First-principles data

- NaCa2ScCl8 (space group P2/m): r²SCAN+rVV10 energy above hull 23 meV/atom, cohesive energy 4.27 eV/atom, density 2.31 g/cm³
- HfFr2Te3O12 (space group #166): r²SCAN distance to the next valence band 0.00 eV
- Al2Zn4Ca3 (space group #12): r²SCAN nearest neighbours (Zn–Al) 2.59 Å, nearest neighbours (Ca–Zn) 3.02 Å
- Sn2KP2 (space group #166): r²SCAN+rVV10 nearest neighbours (Sn–P) 2.60 Å, nearest neighbours (K–P) 3.26 Å
- TlSrLaBr6 (space group P-31c): r²SCAN+rVV10 shifted to the HSE06 gap refractive index at 589 nm (across c) 1.86, refractive index at 589 nm (along c) 1.83
- Ni7GeSb2P2 (space group I4/mmm): r²SCAN reflectance (450 nm) 57 %, reflectance (550 nm) 64 %, reflectance (633 nm) 66 %, reflectance (650 nm) 66 %
- CrBi3O7 (space group #20): r²SCAN+U volume 13.5 Å³/atom
- In3Cu2IrMg3 (space group #189): r²SCAN reflectance (450 nm) 64 %, reflectance (550 nm) 69 %, reflectance (633 nm) 67 %, reflectance (650 nm) 68 %
- K3FeV2O8 (space group P-3m1): r²SCAN+U energy above hull 0.0 meV/atom, density 3.28 g/cm³
- Ga7Zn5La (space group #44): r²SCAN width of hyperbolic range 0.00 eV, mean interband ε2 from 800 to 2500 nm 94
- Al6HfSc5 (space group #71): r²SCAN field gradient Vzz (Hf) -1.04 ×10²¹ V/m², field gradient's asymmetry (Hf) 0.26, quadrupole coupling size (Hf) 84.6 MHz, highest NQR line (Hf) 18.0 MHz
- Ba7ZrB6O18 (space group #148): r²SCAN energy above hull 0.0 meV/atom, cohesive energy 6.47 eV/atom, density 4.82 g/cm³
- La6PSe3S2 (space group #12): r²SCAN+rVV10 volume 27.1 Å³/atom
- Cs3Rb4Au5O2 (space group Immm): r²SCAN nearest neighbours (Au–O) 2.01 Å, nearest neighbours (Rb–O) 2.77 Å, nearest neighbours (Cs–O) 2.81 Å, nearest neighbours (Rb–Au) 3.45 Å
- Ga2Pt9W (space group #123): r²SCAN permittivity at 633 nm (ε1) 13, permittivity at 633 nm (ε2) 38
- Na2HoSbS4 (space group P2/m): r²SCAN shifted to the HSE06 gap refractive index at 589 nm (nearly perpendicular to the ab plane) 2.67, refractive index at 589 nm (along b) 3.03, refractive index at 589 nm (at 5° from a) 3.08
- Be4RbP3 (space group #123): r²SCAN field gradient Vzz (Rb) -4.25 ×10²¹ V/m², field gradient's asymmetry (Rb) 0.00, quadrupole coupling size (Rb) 13.7 MHz, highest NQR line (Rb) 6.87 MHz, field gradient Vzz (Be) -0.46 ×10²¹ V/m², field gradient's asymmetry (Be) 0.55
- Ru2Ca3Ge4 (space group #12): r²SCAN field gradient Vzz (Ru) -3.68 ×10²¹ V/m², field gradient's asymmetry (Ru) 0.59, quadrupole coupling size (Ru) 40.9 MHz, highest NQR line (Ru) 11.6 MHz
- Li2Ti2P3O12 (space group #60): r²SCAN+U formation energy -2.81 eV/atom
- Co2HfY2 (space group #71): r²SCAN states at the Fermi level 0.80 per eV per atom
- MnMg2Tl3Cl9 (space group #164): r²SCAN+U+rVV10 shifted to the HSE06 gap onset of direct absorption at 1 per μm 5.48 eV, calculated onset above band gap 0.55 eV, onset of direct absorption at 10 per μm 5.92 eV, direct absorption at 589 nm 0.00 per μm, efficiency of an ideal solar cell 0.5 μm thick by direct absorption 0.0 %
- IrRhHf (space group #194): r²SCAN permittivity at 633 nm (ε1) 8.5, permittivity at 633 nm (ε2) 21
- IrSrSiO6 (space group #149): r²SCAN hole mass (in the ab plane) 11 m_e, hole mass (along c) 31 m_e
- GaLaN (space group #166): r²SCAN interband ε2 (3 eV) 8.0, interband ε2 (5 eV) 12